Computed values

Q: What does HSE06 ΔSCF on r2SCAN+rVV10 geometries give for a Ta atom (bonded to 5 Cl, and to F of the surface) of intact adsorbed TaCl5 on fluorinated (-111) surface of monoclinic HfO2 with 18.3 F atoms per nm² (0.76 nm⁻² coverage) (remark: its lab check passed, but had no case like this; the surface is metastable, as it has a lower form; partly dissociated, with a bond stretched by over 18%; its calibration, in a metal, may not carry over; a bond of the surface opens; less sure for a transition metal in a compound)?
A: The Ta 4f7/2 core ionization energy (relative to the vacuum level of the surface with no adsorbate, calibrated using one experimental peak) is 34.42 eV.

Q: What does r2SCAN+rVV10 on rescaled r2SCAN geometries give for He in an interstitial position (He(i)) in ruthenium oxide RuO2 (No. 136) (at 1 bar He, assuming no compound formation) (remark: not checked against measurements; run without spin, though r2SCAN would give the crystal moments)?
A: The log₁₀ solubility of He (He/host atomic ratio) at 100 °C is -35.7, the log₁₀ solubility of He (He/host atomic ratio) at 400 °C is -22.6 and the log₁₀ solubility of He (He/host atomic ratio) at 800 °C is -16.6.